We ran r²SCAN on Ca3ZnS4 (Pm-3m) and found that its formation energy per atom is -1.92 eV per atom.

We ran GGA-PBE on Cs2CdSnCl6 (P4/mmm) and found that its formation energy per atom is -1.51 eV per atom.

When MoPF (P-6m2) is calculated with LDA (remark: doubtful: it includes the strain energy of another functional's geometry), the formation energy per atom is -0.72 eV per atom.

We ran r²SCAN on Pt3Zn2Al (P4/mmm) (remark: doubtful: it includes the strain energy of another functional's geometry) and found that its formation energy per atom is -0.79 eV per atom.

When LaCrAsS (P4/nmm) is calculated with GGA-PBEsol, the formation energy per atom is -1.01 eV per atom.

We ran rVV10 on Sb2Se2Te (R-3m) and found that its formation energy per atom is -0.18 eV per atom.

We ran LDA on PdCuAl4 (P4/mmm) (remark: doubtful: it includes the strain energy of another functional's geometry) and found that its formation energy per atom is -0.22 eV per atom.

We ran GGA-PBEsol on SrY2CoO5 (Immm) (spins ferromagnetic) and found that its formation energy per atom is -2.79 eV per atom.

We ran GGA-PBE on Ca5Cl2Br8 (P4/n) and found that its formation energy per atom is -2.19 eV per atom.

When NaSi (C2/c) is calculated with PET-MAD-S 1.6 (machine-learned potential), the formation energy per atom is -0.07 eV per atom.

Measurements on HfC (NaCl type, Fm-3m) find a formation enthalpy of -1.13 eV/atom. When HfC (P63/mmc) (started as NiAs type) is calculated with LDA (remark: doubtful: it includes the strain energy of another functional's geometry), the formation energy per atom is -0.50 eV per atom.

When CdCuW2O8 (P2) is calculated with r²SCAN (remark: doubtful: it includes the strain energy of another functional's geometry), the formation energy per atom is -1.85 eV per atom.

We ran GGA-PBEsol on Si2CO6 (C222) and found that its formation energy per atom is -2.18 eV per atom.

When InAlO3 (R3c) is calculated with revPBE (remark: doubtful: it includes the strain energy of another functional's geometry), the formation energy per atom is -2.01 eV per atom.

When Al4PbSi (R3m) is calculated with MACE-MPA-0 (machine-learned potential) (remark: doubtful: it relaxed to a cell whose proportions differ from the given one's by over 8%), the formation energy per atom is 0.25 eV per atom.

We ran TPSS on Hf2CN (P2/m) (remark: doubtful: it includes the strain energy of another functional's geometry) and found that its formation energy per atom is -1.55 eV per atom.